DFT results

Crystal; Symmetry; System; Functional; Result
monoclinic O6Si2Sn; #5; Al(Sn) center, sublattice concentration 1/4; PBEsol+D3(BJ); "calculated widest band gap in the vicinity of the Fermi level 3.078 eV; calculated energy gap between occupied and unoccupied states 0.000 eV"
triclinic Al2As3Ga4P3; #1; -; MACE-MPA-0 (machine-learned potential); E_f -0.45 eV atom⁻¹